DFT results

Q: What does LAK on r2SCAN geometries give for an O atom (bonded to 3 In; 2.43 Å from the defect) at an O vacancy (charge +2; the missing O was bonded to 4 In; nearest metals In at 2.6 Å, In at 2.7 Å, In at 2.7 Å, In at 2.8 Å and Zn at 3.4 Å) in a-In-Zn-O (cation ratio In:Zn = 1:1) (remark: such values missed their lab check; a learned potential made the glass; includes a lasting rearrangement of the glass; the sign means little, as η is near 1)?
A: The ¹⁷O C_Q is 5.22 MHz.

Task: estimate the ωB97M-V/C-PCM//B3LYP-D4 result for the aqueous cleavage of the Ge-Si bond of Ge(SiH3)3-SiH3 (a cluster model of SiGe) by NH2O⁻ (3 further explicit waters, etchant at 1 mol/L, direct path with no adduct) (remark: this method missed its lab check).
Answer: Gibbs free energy of association of the separated reactants into the reactant complex at 25 °C 30.8 kJ mol⁻¹, Gibbs free energy of the intermediate (bond cleaved, new group on the central atom) relative to the separated reactants at 25 °C 113.1 kJ mol⁻¹, Gibbs free energy ΔG at 25 °C of the second transition state, in which the Ge–O bond forms and hydrogen is transferred, referenced to infinitely separated reactants 132.5 kJ mol⁻¹ and product-complex free energy at 25 °C, referenced to the free reactants 51.8 kJ mol⁻¹

Q: What does DFT-r2SCAN give for the Al–B complex (Al_{Si}–B_{C}) in 4H-SiC (4H polytype, charge 0, on the C site with 4 Si at 1.89 Å and the Si site with 4 C at 1.89 to 1.90 Å, atom: Si with 3 C at 1.87 to 1.93 Å and 1 B at 1.93 Å, 1.9 Å from the defect)?
A: The net Bader charge on Si in the ground state is 2.57 e and the change in Si Bader charge relative to the perfect crystal is -0.16 e.

Q: What does DFT-r2SCAN give for TaAl3 in I4/mmm (D0₂₂ type, tensile loading along [100] superimposed on 8 GPa hydrostatic pressure held fixed, remaining stresses relaxed, stress and strain referred to the pressurized reference state) (remark: past the first instability in r2SCAN)?
A: The true axial stress σt under 13.8% tensile strain is 26.6 GPa, the true axial stress σt under 14.5% tensile strain is 27.0 GPa, the true axial stress σt under 15% tensile strain is 26.7 GPa, the true axial stress σt under 15.3% tensile strain is 26.4 GPa, the true axial stress σt under 15.6% tensile strain is 25.9 GPa and the true axial stress σt under 16.2% tensile strain is -1.95 GPa.

Q: What does LDA on r2SCAN+rVV10 geometries give for a freestanding (0001)-oriented film of wurtzite AlN (P63mc, 7 cation layers thick) (2×2 lateral cell, 3 adsorbed OH⁻ on the positive polar face and 3 H⁺ on the negative one, 1 Ga on Al sites per 33 Å² in the first cation layer of the negative face) (remark: not checked against measurements; sensitive to the arrangement of H)?
A: The change in vacuum-level discontinuity on dopant incorporation (surface with positive polarization charge minus surface with negative polarization charge) is -0.02 eV.

Task: estimate the LAK on r2SCAN geometries result for an O atom (bonded to 3 Ga; 3.18 Å from the defect) at interstitial H (charge -1; as H on metal; nearest metals Ga at 1.5 Å, Ga at 2.5 Å, Ga at 2.8 Å, Ga at 3.2 Å and Ga at 3.4 Å) in amorphous form of Ga2O3 (remark: such values missed their lab check; a learned potential made the glass; usually not the lowest form at this charge).
Answer: ¹⁷O C_Q 4.69 MHz

Task: estimate the ωB97X-D3(BJ) result for the gas-phase ligand-exchange reaction Ga(C2H5)2F + Zn(C2H5)2 → Ga(C2H5)3 + Zn(C2H5)F.
Answer: length of the reacting Ga–F bond in the first reactant 1.78 angstrom, Mayer bond order of the reacting Ga-F bond in the first reactant 0.91, Hirshfeld atomic charge on gallium in reactant 1 0.57 e, R_Zn–C (reacting bond in reactant 2) 1.96 angstrom, Mayer bond order in reactant 2 of the Zn–C bond involved in the reaction 0.97 and Hirshfeld (stockholder) charge of zinc in the second reactant 0.48 e

Task: estimate the ωB97M-V/SMD//B3LYP-D4 with no outer waters result for the aqueous equilibrium [Cu(H2O)6]²⁺ + C6H15NO3 ⇌ [Cu(C6H15NO3)(H2O)]²⁺ + 5 H2O (ligand, in any protonation state: triethanolamine) (remark: this method missed its lab check; the method's mean absolute error on like measurements is 9.3 log units; a structure keeps a stray imaginary mode).
Answer: log K for binding at 25 °C 14.2 and standard Gibbs free energy of reaction at 25 °C -81.1 kJ mol⁻¹

Q: What does DFT-r2SCAN give for an In atom (bonded to 5 O; 3.31 Å from the defect) at interstitial H (charge -1; as H on metal; nearest metals Ga at 1.5 Å, Ga at 1.7 Å, Ga at 2.9 Å, In at 3.0 Å and In at 3.3 Å) in a-In-Ga-O (cation ratio In:Ga = 1:1) (remark: not checked against measurements; a learned potential made the glass; usually not the lowest form at this charge; without the cell's charged background, about 0.2 eV higher per unit of positive charge; with the core hole its sign may differ)?
A: The In 1s XPS binding energy shift (initial-state approximation) referenced to the mean of all In sites in the defect-free film is 0.06 eV and the change in the atom's initial-state In 1s binding energy on introducing the defect is 0.16 eV.

Task: estimate the PBEsol on HSE06 geometries result for the F–N complex (F_{O}–N_{O}) in zircon-type HfSiO4 (charge +1, spin 1/2, about Cs symmetry, nucleus: Si with 3 O at 1.62 to 1.63 Å and 1 N at 1.74 Å, 1.74 Å from the atom with the most spin).
Answer: atomic spin population (Voronoi partitioning) 0.013 electrons

Task: estimate the rev-vdW-DF2 result for NH(ads) → H(ads) + N(ads) on Ir(211) at 9.1 nm⁻² NH precoverage (1.09 nm² of surface per periodic cell) (remark: the barrier may be too high, as the path starts above the reactants' lowest state; the layer rearranges into a higher form than its reference, and a lower one may exist).
Answer: stretched N-H bond length in the TS geometry (bond breaking) 1.51 angstrom, magnitude of the TS imaginary frequency with the slab atoms held fixed 1126 cm^-1, transition-state net Bader charge of the adsorbate -0.56 e and ZPE correction to the forward barrier -0.21 eV

Q: What does PBEsol ΔSCF on r2SCAN+rVV10 geometries give for a surface As atom (bonded to 3 Ga, and to Ru of the adsorbate; 0.1 Å below the adsorbate-free surface's top heavy atom) beside intact adsorbed RuO4 on bare GaAs (110) substrate (coverage 0.74 × 10¹⁴ cm⁻²) (remark: its lab check passed, but had no case like this; partly dissociated, with a bond stretched by over 18%; a bond of the surface opens)?
A: The As 3d5/2 chemical shift referenced to the substrate's own As 3d5/2 line is 0.45 eV.

Task: estimate the r2SCAN+rVV10 on rescaled r2SCAN geometries result for Ar trapped at a vacancy of Ti in Ti2AlC in P63/mmc (Ar next to 5 Ti and 7 Al, one Al atom moved from its own site to a site of Ti, including the vacancy's formation, Ar taken from Ar gas, removed Ti referred to the pure element) (remark: not checked against measurements).
Answer: heat of solution without zero-point correction 6.44 eV and ZPE-corrected solution energy (ZPE from r2SCAN) 6.47 eV

Q: What does DD-PBE0 on HSE06 geometries give for the N–Zr complex (N_{O}–Zr_{Hf}) in ferroelectric orthorhombic HfO2 (charge 0, spin 1/2, on the O site with 3 Hf at a mean 2.10 Å, about C1 symmetry, nucleus: Hf with 6 O at 2.04 to 2.26 Å and 1 N at 2.18 Å, 2.18 Å from the atom with the most spin) (remark: the electron may be partly the host's own)?
A: The atomic spin population (Voronoi partitioning) is -0.006 electrons.

Q: What does r2SCAN on HSE06 geometries give for the Hf–vacancy complex (Hf_{La}–V_{O}) in A-La2O3 (charge 0, spin 1/2, on the O site with 4 La at a mean 2.39 Å, about Cs symmetry, nucleus: La with 7 O at 2.37 to 2.78 Å, 3.86 Å from the atom with the most spin) (remark: this charge is never the stable one)?
A: The atomic spin population (Voronoi partitioning) is 0.043 electrons.

Task: estimate the HSE06 on r2SCAN+rVV10 geometries result for an antiparallel bilayer of Sb2Te3 in AbCaB CbAcB stacking (anion positions in capital letters, lowest atomic plane first) (remark: not checked against measurements).
Answer: vacuum-aligned VBM (top-side vacuum, at fractional distance 0.09 from Γ to M) -4.953 eV, wavefunction weight on layer 1 from the bottom at the valence band edge Ev 50 %, wavefunction weight on layer 2 from the bottom at the valence band edge Ev 50 %, Γ-valley conduction band edge Ec relative to the vacuum level on the upper side -4.162 eV, CBM weight on layer 1 from the bottom 48 % and CBM weight on layer 2 from the bottom 52 %

Q: What does r2SCAN+rVV10 give for the reaction Sr* + 2 F* + Ga(NMe2)3(g) → Sr vacancy + SrF(NMe2)(g) + GaF(NMe2)2(g) at a top Sr atom (originally bonded to 7 F) on SrF2(111) (1.29 nm² cell) (remark: this method missed its lab check on which materials etch)?
A: The overall reaction energy, normalised to the number of atoms removed is 7.74 eV.

Q: What does DD-PBE0 on HSE06 geometries give for Li on Al's site next to S on N's site in wurtzite AlN in P63mc (charge 0, spin 1/2, about Cs symmetry, nucleus: Al with 4 N at 1.89 to 1.90 Å, 1.89 Å from the atom with the most spin)?
A: The ²⁷Al CQ is 3.69 MHz and the atomic spin population (Voronoi partitioning) is -0.004 electrons.

Q: What does HSE06-D3//r2SCAN+rVV10 give for ClF3 on an initially clean (110) surface of In0.5Ga0.5As (non-dissociative adsorption, θ = 0.69 nm⁻²) (remark: the same calculation in r2SCAN+rVV10 missed its lab check; partly dissociated, with a bond stretched by over 18%; the alloy is an ordered stand-in; at best metastable, as a reacted form is lower in r2SCAN+rVV10)?
A: The binding energy to the surface (negative if bound) is -0.99 eV.

Q: What does DFT-HSE06 give for chlorine adatom on a single layer of BiOCl in vacuum, with no substrate (remark: such sites, shapes and spins missed their lab check)?
A: The total spin moment, charge state +1 is 2 Bohr magnetons, the total spin moment, charge state 0 is 1 Bohr magnetons, the total spin moment, charge state -1 is 0.0 Bohr magnetons and the total spin moment, charge state -2 is 1 Bohr magnetons.

Q: What does DD-PBE0 on HSE06 geometries give for the Zn–Zn complex (Zn_{In}–Zn_{In}) in c-In2O3 (charge -1, spin 1/2, on the In site with 6 O at a mean 2.18 Å and the In site with 6 O at a mean 2.19 Å, about C1 symmetry, nucleus: In with 6 O at 2.15 to 2.26 Å, 4.06 Å from the atom with the most spin) (remark: this charge is never the stable one; the isotropic part lacks core polarization)?
A: The Fermi contact hyperfine parameter a of ¹¹⁵In is -43.6 MHz and the b(¹¹⁵In) (A∥ = a + 2b) is 0.88 MHz.

Task: estimate the r2SCAN+rVV10 result for the reaction HCl(g) → Cl(surface) + 1/2 H2(g) on Ge(111), with one Cl on each top Ge atom, after adsorbing 4.8 Cl per nm² (1.25 nm² cell) (remark: this method missed its lab check on metals; a rebuilt layer, which a real surface needn't reach).
Answer: average ΔE of reaction over the coverage range from zero to the present coverage -0.06 eV

Task: estimate the RPBE ΔSCF on r2SCAN+rVV10 geometries result for a Cl atom (bonded to Al, and to Ta of the surface) of intact adsorbed AlMe2Cl on clean cubic TaN(100) in a distorted geometry (coverage 0.65 × 10¹⁴ cm⁻²) (remark: not checked against measurements; the thin slab distorts; the surface is metastable, as it has a lower form; the slab is probably too thin, so it may be 0.4 eV off).
Answer: core-level Cl 2p3/2 binding-energy shift (relative to Cl bonded to Al in gaseous AlMe2Cl, after adding the adsorbate-free surface's work function) -1.88 eV

Task: estimate the r2SCAN+rVV10 on rescaled r2SCAN geometries result for the I interstitial in Ni3Al in Pm-3m (most stable configuration, I chemical potential from HI (reactant) and H2 (product)) (remark: not checked against measurements; run without spin, though r2SCAN would give the crystal moments; the lowest interstitial has a host atom off its site, which may take a high barrier to reach; in the undisturbed crystal it would dissolve less, bind to vacancies much more strongly and perhaps move faster; the small cell strains the interstitial, raising its energy).
Answer: heat of solution without zero-point correction 6.42 eV and ZPE-corrected solution energy (ZPE from r2SCAN) 6.45 eV